First-principles data

| Formula | System | Theory | Remark | Association energy (positive if bound) for Fermi level at the host's own trapped hole's level [eV] |
|---|---|---|---|---|
| monoclinic HfO2 | complex formed by a Sr-on-Hf substitution and a vacant O site (SrHf–VO) | HSE06 hybrid DFT | the host may rearrange around Sr_Hf–v_O(+2); a lower state of Sr_Hf–v_O(+2) may be missing; the host may rearrange around Sr_Hf(+2) | 0.33 |